Computed values

r2SCAN+rVV10 predicts that the reaction C=C + H2O → C(OH)-CH of one molecule with one C=C bond in a-C:H with 36 at.% H (modeled as C96H54) (at one 1.37 Å bond picked for a low product, with the attacked C bonded to 1 H and 2 C, and the double bond's other C to 3 C at angles of 108° and 127° to the bond, with the molecule beside it, before it reacts) (remark: the glass is a bond-switching model) has a QTAIM charge of the attacked C center of 0.06 e, a Bader charge of the double bond's other C of -0.10 e, a Bader charge of the molecule-derived O of -1.22 e and an AIM charge on the hydrogen atom being transferred of 0.61 e.